Computed values

[HSE06] Pd6AuIn8 in R-3, neutral Au_Pd center, 30-atom cell: density of states within about 0.4 eV of the Fermi level = 0.283 states/eV per atom
[HISS] Sc4Pt2PdAg in R-3m, neutral Sc-on-Ag antisite, 32-atom cell: density of states within about 0.4 eV of the Fermi level = 0.526 states/eV per atom
[PBEsol] Ag2CuSbS4 in I-42m, I_S center, 1 in 16: density of states within about 0.4 eV of the Fermi level = 0.368 states/eV per atom
[TPSS] HfPtAl in P31m, neutral V_Pt center (next to 6 Al and 3 Hf), 27-atom cell: density of states within about 0.4 eV of the Fermi level = 0.483 states/eV per atom